First-principles data

PbSb2O6-type CaSb2O6 [P-31m], (0001) surface by r²SCAN -> ionization potential (IP) 5.68 eV